When Al(dmap)I2 adsorbed on Al/Cu-terminated η2-CuAl(001) (axes b < c < a) (dmap: 1-dimethylamino-2-propoxide) is calculated with rev-vdW-DF2 (remark: some starts fell apart, so it may be short-lived), the Al–O bond length in the adsorbate is 1.86 Å, the C–O bond length in the adsorbate is 1.46 Å, the length of the longest C-N bond within the adsorbed species is 1.50 Å and the length of the longest Al-I bond within the adsorbed species is 2.75 Å.